* TiW (space group Cmm2): r2SCAN density 11.85 g/cm³, mean distance to the nearest neighbour 2.718 Å, lattice constant a 3.172 Å, lattice constant b 4.546 Å, lattice constant c 18.01 Å, mean distance from the Ti site to its 8 nearest neighbours 2.777 Å